Computed values

PBEsol run on AlBaGe in P63/mmc, lanthanum incorporated on the barium sublattice (LaBa) (site 1 of 2), 1 in 16 finished: density of states within about 0.4 eV of the Fermi energy = 0.504 states/eV per atom
r2SCAN+SOC run on Pd16Ta2Ti9 in Fmm2, far pair finished: density of states within about 0.4 eV of the Fermi energy = 0.749 states/eV per atom